Experiment gives GaP (F-43m) a density of 4.1297 g/cm³ (single crystal, 300 K) and a = 5.45 Å (300 K). GGA-PBEsol predicts that the gallium phosphide GaP has a crystal density of 4.161 g/cc, an average nearest-neighbor distance of 2.354 Å, a cell length a of 5.437 Å and a mean distance between the gallium site and the 4 closest atoms of 2.354 Å.
GGA-PBEsol predicts that VZr2CN2 (I4mm) has a crystal density of 6.785 g/cc, an average nearest-neighbor distance of 2.130 Å, a cell length a of 3.170 Å, a unit cell dimension c of 13.32 Å and a mean distance between the vanadium site and the 6 closest atoms of 2.206 Å.
In the lab, unstrained BAs (F-43m) shows a density of 5.22 g/cm³. GGA-PBEsol predicts that cubic BAs (F-43m) (under biaxial strain of -1.2% in the (110) plane) has a crystal density of 5.319 g/cc, an average nearest-neighbor distance of 2.050 Å, a shortest As–neighbor distance in the first coordination shell of 2.050 Å, a longest center-to-vertex distance in the As coordination polyhedron of 2.063 Å and a perpendicular strain ε_⊥ along the (110) normal of 0.396 %.
GGA-PBEsol gives ordered Ta0.75Nb0.25RuSb (P-43m) a crystal density of 11.05 g/cc, an average nearest-neighbor distance of 2.650 Å, a cell length a of 6.123 Å, an average bond length from Ta to its 4 closest atoms of 2.650 Å and an average bond length from Nb to its 4 closest atoms of 2.655 Å.